Computed values

With PET-OMat-S (machine-learned potential), we obtain for MoTiH [No. 38] a volume per atom of 11.7 Å³/atom.
With r2SCAN+D3(BJ), we obtain for AlLaSi [No. 109] (remark: doubtful: it includes the strain energy of another functional's geometry) a heat of formation of -0.76 eV atom⁻¹.